Simulation summary

When Mg4STe2Se (Pm, no. 6) is calculated with TM, the mixing energy relative to Mg4STe3 and Mg4SSe3 in the Amm2 structure is 16.33 meV per atom.